Simulation summary

Formula & Space group & Case & Method & Remark & Result \\
\hline
La3Zn2 & I4/mmm & (101) surface, 7.3 Å film & HSE06 & doubtful: it includes the strain energy of another functional's geometry & γ_surf 0.93 J/m^2 \\
TiNiGe & - & (110) film, about 8 Å thick (on the ordered crystal's own axes), with Si for the outermost Ge & PBEsol & - & IP 4.09 eV \\
Al1 As4 Ga4 Sb1 & R3m & V_As^{0} center (site 2 of 4), 30 atoms per supercell & LDA & - & calculated energy gap between occupied and unoccupied states 0.000 eV \\
intermetallic TiW2MoAl12 & Pmm2 & O_i^{0} center, 32 atoms per supercell & SOGGA & - & average DOS within approximately ±0.4 eV of the Fermi level 0.352 states/eV per atom \\
In5P4Sb & I-4 & - & r2SCAN & - & heat of formation -0.33 eV atom⁻¹ \\
Mo4 S8 Se2 Ti1 & Cm & - & HSE06+D3(BJ) & - & average DOS within approximately ±0.4 eV of the Fermi level 0.214 states/eV per atom \\
intermetallic La3IrNi2Sn3 & P31m & Ir_La^{0} center, 27-atom cell, chemical potentials of the pure elements & vdW-DF2 & doubtful: it includes the strain energy of another functional's geometry & E_f 2.33 eV \\
Sc2SbTe & R3m & neutral Sc vacancy (site 1 of 2), 28-atom cell, from the pure elements & SevenNet-0 (machine-learned potential) & - & E_f 1.52 eV \\
Zr4Ta2C5 & C2/m & N substituting for C (site 2 of 3), 1 in 15 & r2SCAN & - & average DOS within approximately ±0.4 eV of the Fermi level 0.279 states/eV per atom \\
tantalum selenide TaSe2 & P-6m2 & C_Se center (site 1 of 4), substitution level 1/32 & BEEF-vdW & doubtful: the cells may differ in a second way, such as a distortion that only some of them made, so their differences needn't come from the stated change & substitution energy 2.11 eV \\
Pb2 S3 Sn2 Te1 & P-1 & - & r2SCAN & - & calculated electronic band gap 0.18 eV \\
orthorhombic CsMnO4 & Pnma & (001) surface, 4.0 Å film & PBEsol & - & γ_surf 0.09 J/m^2 \\
O3 Po2 S1 & Pn-3m & - & PBEsol & doubtful: the cell and its end members may not have kept one structure & excess enthalpy over a mechanical mixture of Fm-3m PoO2 and Fm-3m PoS2 365.5 meV per atom \\
intermetallic MgSc5Ni6 & Immm & - & HSE06 & - & calculated electronic band gap 0.00 eV \\
intermetallic MnAu5Cu6 & Immm & - & PBEsol & - & heat of formation -0.03 eV atom⁻¹ \\
yttrium lutetium sulfide YLuS3 & Cmcm & (110)-oriented surface, slab thickness = 7.1 Å & HSE06 & - & electron affinity 3.70 eV \\
Ga1 In7 Se5 Te3 & P3m1 & V_In^{0} center (site 2 of 7), 48-atom cell, chemical potentials of the pure elements & HSE06+D3(BJ) & doubtful: it includes the strain energy of another functional's geometry & E_f 2.45 eV \\
YCuSi & P4/nmm & - & r2SCAN & - & average DOS within approximately ±0.4 eV of the Fermi level 0.337 states/eV per atom \\
intermetallic Au2In3 & P-3m1 & - & HSE06 & - & heat of formation -0.18 eV atom⁻¹ \\
intermetallic TaNbRu4Rh2 & Pmm2 & V_Ru^{0} center (site 4 of 4), 32 atoms per supercell & r2SCAN & - & average DOS within approximately ±0.4 eV of the Fermi level 0.912 states/eV per atom \\
yttrium rhodium germanide Y3RhGe3 & P-1 & In_Ge center (next to 1 Ge, 3 Rh and 5 Y), substitution level 1/12 & r2SCAN & - & average DOS within approximately ±0.4 eV of the Fermi level 0.558 states/eV per atom \\
MgCu3Ga2 & P63/mmc & (10-10) surface, 7.2 Å film & HISS & - & E_vac − EF 4.29 eV \\
rhodium silicide Rh2Si & Pnma & (010)-oriented surface, slab thickness = 7.8 Å & HSE06 & - & E_vac − EF 4.86 eV \\
Cs4 Ir1 O3 S1 & Cm & - & r2SCAN & - & net spin moment 0.11 μB/atom \\